Computed values

| Compound | System | Functional | W-Cl distance at the transition state (a bond that the reaction breaks) [Å] | Lower bound on the transition state's imaginary frequency [cm-1] | Zero-point correction to the transition-state energy (relative to the separated reactants) [eV] |
|---|---|---|---|---|---|
| clean Cu(111) surface | reaction WCl5 → WCl4* + Cl*, surface cell area 0.88 nm² | r2SCAN+rVV10 | 3.20 | 74 | -0.01 |